Simulation summary

Crystal  Case  Theory  Remark  Shortest central atom–ligand distance d(Ru–Cl) [Å]  Longest Ru–Cl distance from the central atom to a ligand [Å]  Distance between Ru and N [Å]  Minimum Cl-Ru-Cl angle [°]  Widest Cl–Ru–Cl angle [°]  Narrowest Cl–Ru–N angle [°]
gaseous RuCl3(NH2)⁻  quartet, anion of: amidotrichlororuthenium  ωB97X-D3(BJ)  a ground state's spin is unsure  2.302  2.322  1.930  93  173  86